Calculations on Pd at a Σ3(110) twist GB in bcc Mo (0.84 nm² per solute atom) with RPBE (remark: only its sign in r2SCAN was checked against measurements) yield a free-surface minus interface segregation energy per solute atom (Rice-Wang, negative = embrittling), with the most stable site on either fracture surface of -1.03 eV.